Relaxed structures from a DFT study of a vacancy of In beside an adatom of H in free-standing monolayer InSe

They can include metastable forms and reference structures, such as a clean host or a free molecule. Learned potentials proposed many of the starting structures, and made any amorphous part.

A slab (HIn71Se72), relaxed in HSE06:
144
Lattice="24.2335 0 0 -12.1167 20.9868 0 0 0 21" pbc="T T F"
Se -7.985 16.224 7.127
Se -10.019 19.779 7.229
Se -5.933 19.802 7.152
Se 4.029 2.444 7.273
Se -6.023 12.769 7.342
Se 14.136 12.791 7.343
Se -3.974 16.292 7.295
Se 12.022 16.265 7.259
Se 12.158 2.334 7.407
Se 8.102 2.351 7.353
Se 10.11 5.833 7.394
Se 14.165 5.812 7.427
Se 6.058 5.857 7.396
Se -4.007 9.273 7.435
Se 4.038 9.329 7.416
Se 8.077 9.324 7.397
Se 12.12 9.31 7.39
Se 16.177 9.29 7.397
Se -1.984 12.795 7.381
Se 2.039 12.821 7.418
Se 6.059 12.829 7.418
Se 10.074 12.802 7.39
Se 0.051 16.319 7.388
Se -1.952 19.826 7.353
Se 2.091 19.829 7.447
Se 16.214 2.322 7.491
Se -1.971 5.737 7.523
Se 2.006 5.815 7.451
Se 18.219 5.787 7.487
Se 0.011 9.289 7.457
Se 4.083 16.342 7.459
Se 8.09 16.344 7.456
Se 20.274 2.301 7.569
Se 6.18 19.843 7.555
Se 0.073 2.164 7.88
Se 10.322 19.872 7.878
In 4.178 0.033 8.331
In 14.197 17.351 8.311
In -6.04 17.479 8.44
In -8.048 13.975 8.538
In 6.059 3.5 8.599
In 10.116 3.496 8.635
In -6.036 10.462 8.646
In 10.099 10.473 8.648
In 14.151 10.47 8.626
In -4.018 13.976 8.586
In 0.011 13.988 8.649
In 12.12 13.973 8.587
In -1.994 17.486 8.593
In -4.01 20.979 8.554
In 12.154 0.002 8.656
In 14.162 3.49 8.694
In -3.989 6.958 8.733
In 4.031 6.996 8.674
In 8.084 6.993 8.651
In 12.131 6.983 8.657
In 16.182 6.977 8.688
In -2.005 10.481 8.678
In 2.025 10.489 8.682
In 6.061 10.487 8.661
In 4.047 13.991 8.683
In 8.08 13.983 8.668
In 10.14 17.396 8.744
In 2.04 17.49 8.685
In 6.088 17.489 8.75
In 4.093 20.983 8.742
In 2.144 3.546 8.826
In 18.226 3.475 8.776
In 0.018 6.971 8.758
In 20.262 0.034 8.898
In 22.215 3.487 8.953
In -11.687 20.803 8.984
In 3.961 0.112 11.101
In 14.032 17.497 11.073
In -6.123 17.528 11.242
In -8.113 14.073 11.342
In 7.982 -0.001 11.358
In 6.003 3.477 11.405
In 10.078 3.49 11.433
In 8.068 6.982 11.449
In -6.076 10.529 11.443
In 10.099 10.483 11.446
In 14.14 10.498 11.423
In -4.065 14.022 11.383
In -0.021 14.006 11.449
In 12.122 14.004 11.393
In -2.059 17.503 11.389
Se -10.726 20.145 11.394
In 12.07 0.004 11.455
In 16.12 0.005 11.543
In 14.126 3.498 11.493
In -4.023 7.017 11.534
In 4.012 6.993 11.475
In 12.114 6.991 11.456
In 16.158 7.004 11.487
In -2.033 10.52 11.476
In 2.014 10.505 11.481
In 6.052 10.482 11.459
In 4.026 13.991 11.482
In 8.061 13.961 11.469
In 10.065 17.381 11.533
In 1.991 17.493 11.483
In 6.043 17.483 11.548
In 1.932 3.499 11.617
In 18.192 3.504 11.58
In -0.002 7.003 11.565
In 20.122 0.064 11.678
In -1.957 3.507 11.739
Se -8.195 16.475 12.495
Se -6.258 19.842 12.498
Se 8.04 2.309 12.639
Se -6.112 12.906 12.63
Se 14.151 12.859 12.629
Se -4.138 16.381 12.58
Se 12.217 16.353 12.639
Se -2.117 19.83 12.641
Se 4.032 2.23 12.659
Se 0.01 2.252 12.741
Se 12.084 2.33 12.715
Se 6.048 5.798 12.684
Se 10.09 5.818 12.699
Se 14.127 5.839 12.73
Se 4.041 9.337 12.724
Se 8.081 9.32 12.704
Se 12.127 9.336 12.696
Se -4.069 9.389 12.73
Se -0.012 9.38 12.749
Se 16.147 9.357 12.707
Se 1.993 12.846 12.724
Se 6.048 12.809 12.727
Se 10.124 12.833 12.683
Se -2.066 12.877 12.69
Se -0.062 16.343 12.694
Se 1.955 19.821 12.744
Se 16.127 2.34 12.783
Se 2.04 5.88 12.811
Se 18.165 5.864 12.775
Se 4.001 16.316 12.755
Se 8.048 16.261 12.797
Se 5.993 19.799 12.844
Se 20.162 2.369 12.935
Se -2.034 5.922 12.864
Se 10.045 19.735 12.879
H 9.121 19.17 13.873

A slab (HIn71Se72, charge -1, net moment 1 μB), relaxed in r2SCAN+rVV10:
144
Lattice="24.0428 0 0 -12.0214 20.8217 0 0 0 21" pbc="T T F"
H -9.068 19.121 7.279
Se 4.006 2.342 8.255
Se 8.021 2.321 8.289
Se 12.036 2.314 8.294
Se 16.056 2.303 8.323
Se 20.066 2.293 8.286
Se -1.975 5.757 8.292
Se 1.997 5.791 8.273
Se 6.005 5.791 8.312
Se 10.022 5.785 8.297
Se 14.038 5.776 8.3
Se 18.055 5.764 8.323
Se -3.996 9.232 8.308
Se 0.004 9.242 8.324
Se 12.022 9.25 8.297
Se 16.035 9.241 8.295
Se 4.01 9.251 8.313
Se 8.016 9.253 8.298
Se -6.001 12.708 8.285
Se -1.998 12.719 8.296
Se 2.007 12.723 8.303
Se 6.016 12.725 8.314
Se 10.009 12.724 8.313
Se 14.023 12.714 8.289
Se -8.014 16.178 8.267
Se -4.008 16.195 8.286
Se 0.007 16.192 8.296
Se 4.021 16.199 8.326
Se 8.007 16.2 8.276
Se 11.994 16.179 8.256
Se -10.017 19.663 8.267
Se -5.998 19.672 8.267
Se -1.985 19.665 8.286
Se 2.03 19.666 8.309
Se 6.055 19.654 8.296
Se 0.039 2.015 8.817
Se 10.309 19.784 8.846
In -6.023 17.358 9.547
In 8.029 0.003 9.552
In 12.042 0 9.568
In 4.045 0.058 9.559
In -1.973 3.433 9.604
In 18.096 3.433 9.591
In 1.995 3.483 9.595
In 5.995 3.463 9.564
In 10.027 3.468 9.566
In 14.048 3.459 9.576
In -3.962 6.904 9.584
In 0.005 6.908 9.591
In 3.977 6.925 9.583
In 8.014 6.94 9.575
In 12.032 6.935 9.57
In 16.05 6.925 9.575
In -6 10.394 9.568
In -2.002 10.405 9.579
In 2.006 10.409 9.583
In 6.014 10.41 9.58
In 10.017 10.41 9.576
In 14.032 10.404 9.566
In -4.005 13.878 9.561
In 0.004 13.879 9.573
In 4.011 13.88 9.584
In 8.014 13.916 9.584
In 12.02 13.896 9.565
In 16.034 13.866 9.553
In 10.004 17.347 9.604
In 13.994 17.286 9.558
In -2.001 17.351 9.561
In 2.01 17.353 9.579
In 6.042 17.363 9.594
In 4.064 20.801 9.584
In 8.063 20.817 9.614
In 23.943 0.052 11.549
In 3.959 0.011 12.337
In 7.997 0 12.338
In 10.017 3.467 12.349
In 14.027 10.413 12.349
In -8.022 13.895 12.339
In -4.012 13.885 12.345
In -6.031 17.363 12.331
In -2.01 17.354 12.345
In 13.991 17.383 12.336
In 12.02 0.001 12.352
In 19.981 0.027 12.385
In 18.067 3.45 12.379
In 2.014 3.505 12.363
In 5.983 3.453 12.351
In 14.033 3.463 12.358
In 21.985 3.504 12.376
In -3.981 6.932 12.373
In -0.001 6.917 12.386
In 3.975 6.928 12.372
In 8.009 6.939 12.358
In 12.026 6.938 12.355
In 16.039 6.936 12.358
In -6.012 10.412 12.352
In -2.007 10.412 12.362
In 2.004 10.412 12.367
In 6.012 10.41 12.363
In 10.016 10.415 12.359
In -0.002 13.882 12.359
In 4.005 13.88 12.367
In 8.008 13.915 12.373
In 12.022 13.912 12.352
In 9.992 17.321 12.372
In 1.999 17.353 12.362
In 6.03 17.363 12.389
In 4.028 20.803 12.373
Se -0.019 2.188 13.363
Se 10.117 19.74 13.37
Se -10.176 19.753 13.374
Se 8.012 2.311 13.615
Se 12.018 2.313 13.628
Se 16.027 2.308 13.632
Se 6.006 5.777 13.62
Se 10.019 5.781 13.627
Se 14.028 5.782 13.63
Se 18.036 5.787 13.632
Se -4.014 9.263 13.634
Se -0.003 9.259 13.632
Se 4.009 9.255 13.637
Se 8.017 9.251 13.638
Se 12.024 9.254 13.627
Se 16.028 9.256 13.628
Se -6.019 12.733 13.616
Se -2.012 12.733 13.63
Se 1.997 12.728 13.642
Se 6.01 12.721 13.637
Se 10.021 12.731 13.62
Se 14.027 12.726 13.615
Se -8.033 16.212 13.598
Se -4.024 16.204 13.608
Se -0.013 16.197 13.63
Se 3.999 16.194 13.633
Se -6.035 19.672 13.598
Se -2.016 19.667 13.616
Se 1.992 19.666 13.634
Se 4.01 2.302 13.65
Se 20.021 2.324 13.721
Se -2.002 5.809 13.698
Se 1.999 5.802 13.701
Se 7.993 16.187 13.707
Se 12.034 16.195 13.654
Se 5.988 19.65 13.703

A slab (HIn71Se72, charge -1, net moment 1 μB), relaxed in r2SCAN+rVV10:
144
Lattice="24.0428 0 0 -12.0214 20.8217 0 0 0 21" pbc="T T F"
H 9.052 19.12 7.284
Se -7.982 16.175 8.215
Se 8.019 16.185 8.246
Se 12.04 16.172 8.205
Se -6.014 19.656 8.237
Se 10.022 19.673 8.246
Se 3.975 2.316 8.259
Se 7.996 2.309 8.291
Se 12.017 2.317 8.273
Se 16.033 2.324 8.277
Se 20.051 2.349 8.261
Se 1.971 5.737 8.298
Se -1.98 5.768 8.285
Se 5.992 5.768 8.304
Se 10.012 5.78 8.278
Se 14.031 5.787 8.278
Se 18.049 5.79 8.304
Se -3.994 9.237 8.299
Se 0.005 9.229 8.318
Se 3.999 9.225 8.294
Se 8.013 9.241 8.272
Se 12.027 9.25 8.272
Se 16.038 9.25 8.276
Se -5.997 12.71 8.278
Se -1.992 12.713 8.28
Se 2.008 12.714 8.277
Se 6.008 12.707 8.264
Se 10.024 12.712 8.259
Se 14.042 12.72 8.272
Se -3.997 16.189 8.279
Se 0.009 16.189 8.271
Se 4.017 16.195 8.264
Se -2.007 19.667 8.275
Se 2 19.667 8.266
Se 6.008 19.676 8.255
Se -10.223 19.746 8.571
Se -0.034 1.95 8.929
In 12.014 0 9.545
In 16.024 0.006 9.54
In 14.023 3.471 9.548
In 12.018 6.937 9.548
In 6.007 10.393 9.546
In 10.018 10.405 9.54
In 14.033 10.412 9.546
In -7.999 13.908 9.538
In -3.999 13.878 9.549
In 4.013 13.878 9.54
In 8.019 13.87 9.526
In 12.033 13.897 9.524
In 10.064 17.292 9.529
In -9.989 17.379 9.489
In -6.028 17.361 9.526
In -1.999 17.352 9.545
In 2.011 17.352 9.539
In 6.028 17.358 9.529
In -8.076 20.79 9.506
In -4.044 20.801 9.545
In 20.004 0.059 9.553
In 1.991 3.422 9.625
In 5.956 3.432 9.565
In -1.993 3.476 9.627
In 10.001 3.462 9.55
In 18.052 3.466 9.561
In -3.966 6.918 9.578
In 0.003 6.904 9.599
In 3.967 6.897 9.571
In 8 6.928 9.555
In 16.036 6.943 9.559
In -6.001 10.404 9.557
In -1.997 10.405 9.57
In 2.009 10.402 9.566
In 0.006 13.877 9.55
In 0.048 0.12 11.622
In 4.058 0.033 12.282
In 12.024 0.003 12.329
In 16.044 0.004 12.325
In 20.072 0.021 12.334
In 10.013 3.466 12.333
In 14.027 3.472 12.332
In 18.056 3.46 12.348
In 8.01 6.939 12.337
In 12.022 6.943 12.333
In 16.036 6.946 12.342
In -6.009 10.419 12.34
In 2.014 10.417 12.348
In 6.02 10.416 12.331
In 10.023 10.418 12.323
In 14.031 10.423 12.329
In -8.006 13.921 12.326
In -4.002 13.887 12.332
In 0.008 13.886 12.335
In 4.019 13.888 12.324
In 8.031 13.901 12.312
In 12.029 13.919 12.311
In -9.993 17.343 12.261
In -6.025 17.368 12.32
In -1.997 17.356 12.328
In 2.014 17.357 12.324
In 6.034 17.366 12.313
In 10.059 17.398 12.306
In -4.022 20.808 12.333
In -2.026 3.526 12.395
In 2.06 3.511 12.394
In 5.984 3.45 12.353
In -3.974 6.939 12.368
In 0.006 6.923 12.394
In 3.988 6.935 12.361
In -1.999 10.418 12.353
Se -10.11 19.749 13.31
Se 0.011 2.23 13.42
Se 10.156 19.757 13.388
Se 8.022 2.307 13.605
Se 12.025 2.315 13.606
Se 16.026 2.314 13.604
Se 6.015 5.785 13.612
Se 10.021 5.784 13.608
Se 14.026 5.786 13.609
Se 18.036 5.786 13.612
Se -4.009 9.27 13.624
Se 0.009 9.272 13.625
Se 4.024 9.269 13.617
Se 8.024 9.26 13.606
Se 12.026 9.261 13.601
Se 16.028 9.262 13.614
Se -6.01 12.735 13.604
Se -1.995 12.739 13.617
Se 2.018 12.74 13.611
Se 6.029 12.739 13.592
Se 10.029 12.736 13.584
Se 14.029 12.741 13.584
Se -8.006 16.212 13.625
Se -4.005 16.204 13.591
Se 0.013 16.202 13.603
Se 4.028 16.206 13.589
Se 8.045 16.219 13.571
Se 12.035 16.214 13.592
Se -6.003 19.657 13.629
Se -1.994 19.667 13.603
Se 2.014 19.669 13.597
Se 6.03 19.672 13.588
Se 4.036 2.298 13.682
Se 20.02 2.305 13.66
Se -2.001 5.827 13.716
Se 2.014 5.821 13.704

A slab (HIn71Se72, charge -1, net moment 1 μB), relaxed in HSE06:
144
Lattice="24.2335 0 0 -12.1167 20.9868 0 0 0 21" pbc="T T F"
H 9.096 19.275 7.259
Se -8.038 16.289 8.237
Se 12.127 16.303 8.226
Se 10.052 19.811 8.241
Se 8.064 2.334 8.322
Se 12.114 2.337 8.313
Se 16.162 2.345 8.32
Se 4.003 2.35 8.307
Se 20.216 2.37 8.32
Se 6.04 5.818 8.342
Se 10.091 5.829 8.316
Se 14.142 5.834 8.317
Se 18.193 5.835 8.346
Se -4.021 9.301 8.341
Se 4.026 9.293 8.335
Se 8.073 9.315 8.308
Se 12.121 9.323 8.305
Se 16.166 9.322 8.313
Se -6.038 12.802 8.304
Se -2.005 12.806 8.316
Se 2.021 12.808 8.315
Se 6.048 12.803 8.296
Se 10.099 12.812 8.284
Se 14.152 12.816 8.29
Se -4.017 16.31 8.297
Se 0.01 16.314 8.305
Se 4.039 16.318 8.297
Se 8.064 16.304 8.271
Se -6.034 19.818 8.26
Se -2.012 19.822 8.304
Se 2.014 19.823 8.302
Se 6.038 19.83 8.291
Se -1.991 5.794 8.352
Se 1.983 5.774 8.358
Se 0.004 9.294 8.362
Se -10.193 19.863 8.369
Se -0.024 1.941 9.006
In -10.064 17.562 9.441
In 10.096 10.49 9.55
In -8.06 14.009 9.536
In 8.077 13.972 9.533
In 12.131 14.008 9.519
In 10.125 17.423 9.518
In -6.067 17.497 9.511
In 6.064 17.491 9.541
In -8.156 20.937 9.47
In 12.11 0.001 9.561
In 16.141 0.008 9.559
In 20.146 0.05 9.564
In 6.01 3.463 9.58
In 10.081 3.492 9.566
In 14.134 3.501 9.567
In 18.195 3.497 9.586
In 4 6.949 9.595
In -3.998 6.966 9.605
In 0.004 6.957 9.634
In 8.063 6.985 9.571
In 12.113 6.995 9.564
In 16.163 6.998 9.577
In -6.045 10.484 9.571
In -2.011 10.483 9.59
In 2.022 10.48 9.586
In 6.051 10.473 9.562
In 14.143 10.498 9.555
In -4.03 13.986 9.555
In 0.005 13.985 9.565
In 4.041 13.985 9.553
In -2.015 17.489 9.552
In 2.023 17.489 9.554
In -4.062 20.972 9.551
In 1.997 3.437 9.665
In -1.988 3.479 9.674
In 0.038 0.18 11.828
In -10.079 17.513 12.234
In 4.072 0.027 12.268
In 10.102 10.506 12.348
In -8.073 14.03 12.335
In 8.093 14.012 12.332
In 12.125 14.031 12.319
In -6.069 17.507 12.317
In 6.076 17.503 12.338
In 10.131 17.542 12.31
In 12.115 0.003 12.359
In 16.161 0.006 12.359
In 20.214 0.024 12.361
In 6.037 3.48 12.381
In 10.091 3.496 12.363
In 14.134 3.502 12.365
In 18.191 3.494 12.387
In 2.07 3.55 12.447
In -4.014 7.003 12.408
In 0.005 6.988 12.442
In 4.025 6.996 12.398
In 8.074 6.997 12.369
In 12.116 7.002 12.363
In 16.16 7.005 12.374
In -6.058 10.509 12.368
In -2.016 10.505 12.387
In 2.028 10.502 12.384
In 6.067 10.502 12.36
In 14.14 10.511 12.352
In -4.037 14.002 12.354
In 0.005 13.998 12.364
In 4.049 14 12.352
In -2.018 17.495 12.35
In 2.026 17.495 12.353
In -4.049 20.98 12.351
In -2.044 3.564 12.455
Se -10.162 19.894 13.364
Se 10.196 19.901 13.425
Se 0.007 2.321 13.543
Se 8.087 2.325 13.614
Se 12.117 2.334 13.616
Se 16.147 2.333 13.618
Se 6.065 5.831 13.625
Se 10.101 5.833 13.617
Se 14.134 5.836 13.619
Se 18.173 5.837 13.63
Se 4.057 9.348 13.63
Se 8.089 9.339 13.612
Se 12.12 9.34 13.606
Se 16.151 9.342 13.619
Se -4.046 9.352 13.637
Se 0.007 9.356 13.647
Se -6.063 12.846 13.605
Se -2.017 12.846 13.624
Se 2.033 12.845 13.62
Se 6.078 12.845 13.598
Se 10.111 12.846 13.581
Se 14.136 12.85 13.582
Se -4.045 16.337 13.589
Se 0.008 16.333 13.608
Se 4.056 16.335 13.596
Se -8.085 16.353 13.582
Se 8.11 16.351 13.564
Se 12.137 16.358 13.554
Se -6.06 19.818 13.597
Se -2.015 19.822 13.609
Se 2.024 19.824 13.609
Se 6.067 19.827 13.595
Se 4.072 2.302 13.671
Se 20.168 2.321 13.676
Se -2.026 5.89 13.741
Se 2.036 5.882 13.728

A slab (HIn71Se72, charge -2), relaxed in r2SCAN+rVV10:
144
Lattice="24.0428 0 0 -12.0214 20.8217 0 0 0 21" pbc="T T F"
H -9.13 19.157 7.28
Se 20.035 2.315 8.144
Se 0.013 2.236 8.181
Se 8.004 2.317 8.232
Se 12.013 2.317 8.218
Se 16.025 2.315 8.196
Se -2.01 5.8 8.172
Se 2.017 5.799 8.186
Se 6.004 5.782 8.228
Se 10.012 5.785 8.223
Se 14.021 5.787 8.212
Se 18.03 5.788 8.196
Se -4.019 9.269 8.206
Se -0.005 9.268 8.208
Se 4.008 9.261 8.218
Se 8.011 9.255 8.224
Se 12.017 9.257 8.222
Se 16.023 9.259 8.218
Se -6.024 12.74 8.229
Se -2.019 12.739 8.223
Se 1.994 12.731 8.215
Se 6.007 12.721 8.217
Se 10.016 12.73 8.225
Se 14.019 12.729 8.228
Se -4.036 16.212 8.248
Se -0.021 16.203 8.222
Se 3.993 16.193 8.206
Se 8.004 16.174 8.177
Se 12.043 16.207 8.241
Se -2.025 19.67 8.232
Se 1.988 19.669 8.207
Se 5.997 19.662 8.166
Se 10.112 19.699 8.2
Se 4.002 2.289 8.251
Se -8.048 16.224 8.29
Se -10.078 19.698 8.276
Se -6.055 19.682 8.291
In -1.909 3.39 9.386
In 1.876 3.417 9.437
In 6.033 17.37 9.447
In 10 17.479 9.428
In 8.132 20.78 9.384
In 7.998 0.011 9.518
In 12.019 0 9.49
In 18.082 3.443 9.45
In 5.975 3.464 9.508
In 10.009 3.468 9.498
In 14.039 3.463 9.479
In -3.984 6.924 9.462
In -0.004 6.913 9.451
In 3.974 6.932 9.489
In 8 6.939 9.497
In 12.022 6.94 9.491
In 16.043 6.932 9.479
In -6.012 10.415 9.49
In -2.009 10.409 9.481
In 1.997 10.409 9.485
In 6.002 10.417 9.496
In 10.012 10.423 9.496
In 14.023 10.418 9.496
In -4.02 13.891 9.507
In -0.006 13.886 9.49
In 4.006 13.889 9.484
In 8.008 13.915 9.488
In 12.01 13.912 9.503
In 16.012 13.887 9.516
In -2.018 17.358 9.508
In 2.003 17.358 9.48
In 4.038 20.811 9.461
In 3.964 0.038 9.624
In -6.035 17.367 9.553
In 13.972 17.362 9.619
In -11.853 20.757 11.589
In -1.954 3.421 12.179
In 1.934 3.448 12.224
In 18.079 3.445 12.233
In -3.983 6.916 12.246
In -0.002 6.913 12.241
In 6.035 17.369 12.239
In 10.008 17.418 12.214
In 4.047 20.814 12.245
In 8.085 20.805 12.175
In 8.006 0.003 12.301
In 12.034 0 12.273
In 5.976 3.457 12.29
In 10.012 3.468 12.281
In 14.044 3.463 12.262
In 3.98 6.928 12.273
In 8.001 6.939 12.281
In 12.024 6.94 12.274
In 16.046 6.929 12.262
In -6.004 10.403 12.274
In -2.004 10.401 12.265
In 1.999 10.407 12.27
In 6.004 10.417 12.279
In 10.013 10.424 12.279
In 14.025 10.417 12.279
In -8.02 13.888 12.299
In -4.011 13.882 12.291
In 0 13.883 12.275
In 4.011 13.889 12.268
In 8.014 13.916 12.272
In 12.018 13.918 12.285
In -6.024 17.361 12.336
In -2.005 17.355 12.293
In 2.013 17.358 12.264
In -10.031 17.452 12.412
In -8.107 20.781 12.417
Se -0.011 2.208 13.411
Se 10.124 19.731 13.382
Se 12.029 2.318 13.543
Se 16.047 2.312 13.519
Se 20.06 2.3 13.491
Se -1.998 5.757 13.508
Se 1.992 5.781 13.541
Se 14.03 5.781 13.538
Se 18.043 5.77 13.52
Se -4.005 9.24 13.536
Se -0.003 9.244 13.529
Se 16.029 9.246 13.542
Se 4.003 9.257 13.548
Se 12.019 9.254 13.549
Se -2 12.718 13.548
Se 2.004 12.726 13.544
Se 6.01 12.731 13.546
Se 10.012 12.731 13.548
Se 0.009 16.197 13.549
Se 4.017 16.205 13.527
Se 8.014 16.212 13.54
Se 2.021 19.672 13.534
Se 6.042 19.675 13.508
Se 3.977 2.344 13.56
Se 8.013 2.324 13.564
Se 6.002 5.789 13.552
Se 10.018 5.788 13.55
Se 8.012 9.257 13.552
Se -6.009 12.711 13.56
Se 14.016 12.72 13.561
Se -8.008 16.171 13.594
Se -3.995 16.188 13.577
Se 11.981 16.205 13.556
Se -5.985 19.672 13.6
Se -1.989 19.672 13.56
Se -10.03 19.669 13.72

A slab (HIn71Se72, charge -2), relaxed in r2SCAN+rVV10:
144
Lattice="24.0428 0 0 -12.0214 20.8217 0 0 0 21" pbc="T T F"
Se 10.037 19.677 7.288
Se 16.034 2.326 7.437
Se 20.068 2.346 7.44
Se 14.031 5.79 7.448
Se 18.046 5.79 7.448
Se 12.029 9.256 7.448
Se 16.037 9.259 7.446
Se 6.014 12.714 7.441
Se 10.032 12.724 7.436
Se 14.038 12.733 7.447
Se 4 16.191 7.423
Se 8.014 16.175 7.406
Se 12.066 16.207 7.44
Se 1.996 19.674 7.441
Se 5.993 19.675 7.406
Se 3.988 2.302 7.505
Se 8.002 2.315 7.477
Se 12.018 2.32 7.455
Se -1.985 5.782 7.457
Se 2.002 5.758 7.489
Se 6.005 5.773 7.477
Se 10.017 5.784 7.459
Se 0.009 9.246 7.47
Se 4.009 9.242 7.463
Se 8.018 9.249 7.455
Se -3.997 9.257 7.451
Se -6.003 12.732 7.451
Se -1.998 12.727 7.456
Se 2.006 12.721 7.451
Se -8.007 16.212 7.458
Se -4.01 16.206 7.47
Se -0.002 16.199 7.451
Se -6.034 19.677 7.49
Se -2.013 19.673 7.463
Se 0.011 2.201 7.595
Se -10.109 19.731 7.595
In 10.037 17.455 8.588
In 8.113 20.787 8.589
In 12.015 0.002 8.725
In 16.042 0.006 8.701
In 10.004 3.465 8.735
In 14.035 3.471 8.718
In 18.07 3.46 8.711
In -3.974 6.929 8.726
In 8.002 6.932 8.735
In 12.024 6.942 8.722
In 16.047 6.942 8.718
In -5.997 10.419 8.72
In -1.994 10.408 8.73
In 2.009 10.404 8.734
In 6.009 10.405 8.725
In 10.023 10.42 8.717
In 14.035 10.427 8.717
In -8.007 13.916 8.726
In -4.005 13.891 8.73
In 0.005 13.884 8.724
In 4.016 13.885 8.709
In 8.026 13.89 8.701
In 12.031 13.92 8.711
In -2.008 17.36 8.734
In 2.011 17.358 8.709
In 6.029 17.362 8.664
In -1.932 3.449 8.775
In 1.957 3.421 8.817
In 5.969 3.447 8.763
In 0.008 6.915 8.758
In 3.987 6.917 8.752
In -10 17.425 8.776
In -6.029 17.371 8.758
In -8.08 20.806 8.818
In -4.038 20.816 8.752
In 11.881 20.741 9.415
In 20.082 0.043 11.381
In 6.039 17.368 11.446
In 10.079 17.369 11.38
In 12.029 0.003 11.509
In 16.05 0.014 11.485
In 5.966 3.445 11.545
In 10.007 3.466 11.518
In 14.037 3.472 11.501
In 18.069 3.468 11.493
In -3.97 6.934 11.51
In 0.009 6.915 11.549
In 3.988 6.925 11.536
In 8.005 6.935 11.518
In 12.026 6.943 11.506
In 16.047 6.942 11.501
In -5.997 10.419 11.502
In -1.992 10.411 11.515
In 2.014 10.411 11.518
In 6.017 10.417 11.509
In 10.025 10.421 11.501
In 14.035 10.427 11.5
In -8.002 13.917 11.51
In -4.001 13.891 11.515
In 0.012 13.888 11.508
In 4.025 13.894 11.493
In 8.037 13.893 11.484
In 12.038 13.915 11.493
In -6.028 17.372 11.549
In -1.998 17.36 11.518
In 2.023 17.361 11.494
In -4.03 20.814 11.536
In -1.876 3.422 11.563
In 1.912 3.39 11.609
In -9.996 17.486 11.565
In -8.13 20.783 11.61
Se 8.055 16.228 12.708
Se 6.059 19.683 12.709
Se 10.085 19.703 12.725
Se -0.012 2.23 12.809
Se 8.022 2.318 12.801
Se 12.033 2.32 12.781
Se 16.041 2.321 12.768
Se 20.043 2.294 12.753
Se -2.012 5.803 12.815
Se 2.014 5.799 12.826
Se 6.018 5.789 12.801
Se 10.027 5.79 12.785
Se 14.035 5.789 12.775
Se 18.042 5.786 12.772
Se -4.004 9.263 12.781
Se 0.01 9.27 12.792
Se 4.023 9.27 12.792
Se 8.026 9.262 12.78
Se 12.03 9.26 12.774
Se 16.036 9.259 12.773
Se -6.001 12.723 12.781
Se -1.989 12.733 12.784
Se 2.024 12.742 12.778
Se 6.03 12.743 12.769
Se 10.031 12.732 12.768
Se 14.032 12.732 12.772
Se -8.001 16.178 12.815
Se -3.988 16.195 12.792
Se 0.025 16.204 12.778
Se 4.041 16.215 12.754
Se 12.008 16.211 12.753
Se -10.093 19.695 12.813
Se -5.991 19.667 12.826
Se -1.982 19.671 12.792
Se 2.029 19.673 12.769
Se 4.012 2.317 12.85
H 9.131 19.151 13.712
